Calculated properties

Formula & Symmetry & Case & Method & WF [eV] \\
\hline
Fe8Si & No. 148 & (2-1-13) facet & DFT (r2SCAN) & 4.8 \\
Co3Ni & No. 194 & (10-10) facet & DFT (r2SCAN) & 4.8 \\
Bi3RhZrIr3O14 & No. 5 & (0 0 1) facet & DFT (r2SCAN) & 4.2 \\
YRhSb & Pnma & (210) surface & DFT (r2SCAN) & 4.0 \\
CdCr2S3 & Cc & (010) surface & DFT (r2SCAN) & 4.7 \\
Hf2Se3 & Fddd & (100) surface & DFT (r2SCAN) & 3.8 \\
TaNb4Fe4P4 & No. 87 & (1 0 0) facet & DFT (r2SCAN) & 4.2 \\
Ti4Cr2Ge5 & No. 72 & (2 1 0) facet & DFT (r2SCAN) & 4.4 \\
FePd & No. 141 & (1 0 1) facet & DFT (r2SCAN) & 4.0 \\
Mn4CuZnGa2 & No. 166 & (01-18) facet & DFT (r2SCAN) & 4.4 \\
Mn11W3N14 & No. 5 & (0 0 1) facet & DFT (r2SCAN) & 4.0 \\
LuYCo2C2 & No. 132 & (0 0 1) facet & DFT (r2SCAN) & 4.7 \\
Mn2HgSn & No. 12 & (1 1 1) facet & r²SCAN+rVV10 & 4.2 \\
Ba3BiO6 & No. 14 & (1 1 -3) facet & DFT (r2SCAN) & 4.9 \\
CoNiB & Fmmm & (111) surface & DFT (r2SCAN) & 4.7 \\
Re2TcO7 & No. 119 & (1 0 0) facet & DFT (r2SCAN) & 5.2 \\